DFT results

## CuAu-I ordered In<sub>0.5</sub>Ga<sub>0.5</sub>As in P-4m2, #115, silver replacing gallium, spin-polarized, total moment 1 μB at charge state -1 and 0 μB at charge state -2
HISS results
remark: such barriers missed their lab check, and real ones can be far lower
classical capture barrier from the configuration-coordinate curves (electron capture at charge -1): 0.19 eV
Marcus capture barrier (electron capture at charge -1): 0.21 eV
Marcus capture barrier (hole capture at charge -2): 0.49 eV

## bixbyite In2O3 in Ia-3, Te on O's site, net spin 1 μB at charge +3 and 0 μB at charge +2, in a metastable form at charge +3
HISS results
remark: it has rearranged away from the named sites; one charge is never the lowest (negative U); one vibration describes it poorly; the host also self-traps holes; such barriers missed their lab check, and real ones can be far lower
classical capture barrier from the configuration-coordinate curves (hole capture at charge +2): 0.00 eV
Marcus capture barrier (hole capture at charge +2): 0.00 eV

## zinc-blende AlAs, interstitial hydrogen, spin-polarized, total moment 0 μB at charge state +1 and 1 μB at charge state 0
r2SCAN results
remark: a lower electronic state was found; one charge is never the lowest (negative U); one vibration describes it poorly; from an extrapolated curve; such barriers missed their lab check, and real ones can be far lower
classical capture barrier from the configuration-coordinate curves (electron capture at charge +1): 0.11 eV
Marcus capture barrier (electron capture at charge +1): 0.11 eV
Marcus capture barrier (hole capture at charge 0): 0.00 eV

## wurtzite AlN in P6<sub>3</sub>mc, #186, palladium replacing aluminum, spin-polarized, total moment 2 μB at charge state -1 and 1 μB at charge state -2
HSE06 results
remark: such barriers missed their lab check, and real ones can be far lower
classical capture barrier from the configuration-coordinate curves (electron capture at charge -1): 1.02 eV
Marcus capture barrier (electron capture at charge -1): 0.82 eV

## α-quartz GeO2 in P3121, vacancy of O, net spin 1 μB at charge +1 and 0 μB at charge 0, in a metastable form at charge 0
HSE06 results
remark: one charge is never the lowest (negative U); from an extrapolated curve; such barriers missed their lab check, and real ones can be far lower
classical capture barrier from the configuration-coordinate curves (hole capture at charge 0): 1.35 eV

## rutile TiO<sub>2</sub>, molybdenum replacing titanium, μ<sub>tot</sub>(q = 0) = 2 μB, μ<sub>tot</sub>(q = -1) = 3 μB, q = 0 in a metastable atomic configuration
HISS results
remark: the carrier changes its orbital on the way; depends on the cell's size; from an extrapolated curve; such barriers missed their lab check, and real ones can be far lower
classical capture barrier from the configuration-coordinate curves (electron capture at charge 0): 0.00 eV

## C in Fd-3m, Li on C's site, net spin 1 μB at charge -2 and 0 μB at charge -3
HISS results
remark: an unsure charge correction; such barriers missed their lab check, and real ones can be far lower
classical capture barrier from the configuration-coordinate curves (electron capture at charge -2): 1.38 eV
Marcus capture barrier (electron capture at charge -2): 1.68 eV

## alpha-quartz SiO2 in P3221, C on Si's site next to a vacancy of O, net spin 1 μB at charge -1 and 0 μB at charge -2
DD-r²SCAN results
remark: it has rearranged away from the named sites; such barriers missed their lab check, and real ones can be far lower
classical capture barrier from the configuration-coordinate curves (electron capture at charge -1): 0.01 eV
Marcus capture barrier (electron capture at charge -1): 0.01 eV

## monoclinic Ga<sub>2</sub>O<sub>3</sub>, defect pair of sulfur replacing oxygen and a gallium vacancy defect, with the Ga site 4-coordinated by O (⟨d⟩ = 1.84 Å) and the O site 3-coordinated by Ga (⟨d⟩ = 1.87 Å), net spin moment 0 μ_B at q = +1, 1 μ_B at q = 0
HISS results
remark: one charge is never the lowest (negative U); the same atoms are lower as another defect; a lower electronic state was found; it has rearranged away from the named sites; the host also self-traps holes; such barriers missed their lab check, and real ones can be far lower
classical capture barrier from the configuration-coordinate curves (hole capture at charge 0): 0.53 eV

## monoclinic HfO2 in P21/c, Ba on Hf's site next to a vacancy of O, on the O site with 3 Hf neighbours at a mean 2.08 Å, net spin 0 μB at charge -2 and 1 μB at charge -3
r2SCAN results
remark: a lower electronic state was found; one charge would lose its carrier to a band; such barriers missed their lab check, and real ones can be far lower
classical capture barrier from the configuration-coordinate curves (electron capture at charge -2): 0.27 eV

## hexagonal La2O3 in P-3m1, N on O's site, net spin 1 μB at charge 0 and 0 μB at charge -1
DD-r²SCAN results
remark: the host also self-traps holes; such barriers missed their lab check, and real ones can be far lower
classical capture barrier from the configuration-coordinate curves (hole capture at charge -1): 1.26 eV
Marcus capture barrier (hole capture at charge -1): 1.13 eV

## α-Al2O3 in R-3c, interstitial Pt, net spin 1 μB at charge +3 and 0 μB at charge +2
r2SCAN results
remark: the same atoms are lower as another defect; a lower electronic state was found; from an extrapolated curve; such barriers missed their lab check, and real ones can be far lower
classical capture barrier from the configuration-coordinate curves (electron capture at charge +3): 1.62 eV

## 4H-SiC in P6<sub>3</sub>mc, #186, defect pair of oxygen replacing carbon and interstitial hydrogen, C site with quasi-cubic stacking, spin magnetic moments of 0 μB in the +1 charge state and 1 μB in the 0 charge state, with the +1 state in a metastable atomic configuration
r2SCAN results
remark: from an extrapolated curve; such barriers missed their lab check, and real ones can be far lower
classical capture barrier from the configuration-coordinate curves (electron capture at charge +1): 0.02 eV
Marcus capture barrier (electron capture at charge +1): 0.03 eV

## MgO in Fm-3m, C on O's site, net spin 2 μB at charge 0 and 1 μB at charge -1
r2SCAN results
remark: from an extrapolated curve; such barriers missed their lab check, and real ones can be far lower
classical capture barrier from the configuration-coordinate curves (electron capture at charge 0): 0.47 eV
classical capture barrier from the configuration-coordinate curves (hole capture at charge -1): 0.82 eV

## zinc-blende GaAs in F-43m, Au on Ga's site, net spin 1 μB at charge -1 and 0 μB at charge -2
HSE06 results
remark: such barriers missed their lab check, and real ones can be far lower
classical capture barrier from the configuration-coordinate curves (electron capture at charge -1): 0.55 eV
Marcus capture barrier (electron capture at charge -1): 0.51 eV
Marcus capture barrier (hole capture at charge -2): 0.78 eV

## β-Si<sub>3</sub>N<sub>4</sub>, defect pair of germanium replacing silicon and hafnium replacing silicon, spin-polarized, total moment 0 μB at charge state 0 and 1 μB at charge state -1
HSE06 results
remark: one charge is never the lowest (negative U); the pair isn't bound at some charges; such barriers missed their lab check, and real ones can be far lower
classical capture barrier from the configuration-coordinate curves (electron capture at charge 0): 0.02 eV
Marcus capture barrier (electron capture at charge 0): 0.00 eV